DFT results

monoclinic AsGa₃InN₃ (0 1 0) surface in Cm, 7.0 Å film by HISS (remark: doubtful: it includes the strain energy of another functional's geometry) → surface energy 0.48 J/m²
orthorhombic Mo₂NbTa (0 1 0) surface in Cmm2, 6.9 Å film by BEEF-vdW (remark: doubtful: it includes the strain energy of another functional's geometry) → surface energy 2.71 J/m²
TiAs2-type HfSb₂ (0 1 0) surface, 3.7 Å film by MACE-MPA-0 (machine-learned potential) → surface energy 0.70 J/m²
MnNiSn in P63/mmc, (10-10) surface, 11.2 Å film by HSE06 (remark: doubtful: it includes the strain energy of another functional's geometry) → surface energy 1.16 J/m²
In3AlN2As2 in Cm, (010) surface, 9.1 Å film by PBEsol → surface energy 0.36 J/m²
tetragonal Mg₄Pt₅Ti (1 1 0) surface in P4/mmm, 6.2 Å film by r2SCAN+SOC (remark: doubtful: it includes the strain energy of another functional's geometry) → surface energy 1.56 J/m²
orthorhombic TiW (1 1 0) surface in Cmme, 3.9 Å film by EAM (force field) → surface energy 2.24 J/m²
tetragonal Al₅Rh₄Ta (1 1 0) surface in P4/mmm, 6.2 Å film by r2SCAN → surface energy 2.14 J/m²